First-principles data

## clean (1̄11) face of ZrO₂ in the monoclinic phase, surface Zr atom (bonded to 6 O, and to N of the adsorbate; 1.4 Å below the adsorbate-free surface's top heavy atom; one of 2 alike) beside intact adsorbed N2H4, coverage 0.75 per nm²
PBEsol ΔSCF on r²SCAN+rVV10 geometries results
remark: its lab check passed, but had no case like this; its calibration, in a metal, may not carry over; less sure for a transition metal in a compound
binding energy E_b of the zirconium 3d5/2 level with respect to the vacuum level of the surface without adsorbates (calibrated to one measured line): 186.43 eV

## AlN(10-10), with one OH on each top Al and one H on each top N, Zr atom (bonded to 4 Cl, and to 2 O of the surface) of intact adsorbed ZrCl4, coverage 1.08 per nm²
HSE06 ΔSCF on r²SCAN+rVV10 geometries results
remark: its lab check passed, but had no case like this; the surface is metastable, as it has a lower form; its calibration, in a metal, may not carry over; less sure for a transition metal in a compound
binding energy E_b of the zirconium 3d5/2 level with respect to the vacuum level of the surface without adsorbates (calibrated to one measured line): 187.20 eV

## amorphous Ta2O5 with 4.7 OH per nm², Zr atom (in C6H18N3Zr; bonded to 3 N, and to 2 O of the surface) of the adsorbed product of the step O-H* + Zr(NMe2)4 → O-Zr(NMe2)3* + HNMe2, coverage 0.79 per nm²
PBEsol ΔSCF on r²SCAN+rVV10 geometries results
remark: its lab check passed, but had no case like this; one small patch, and a learned potential made the glass; the surface is metastable, as it has a lower form; its calibration, in a metal, may not carry over; the product may have lower forms; less sure for a transition metal in a compound
binding energy E_b of the zirconium 3d5/2 level with respect to the vacuum level of the surface without adsorbates (calibrated to one measured line): 185.01 eV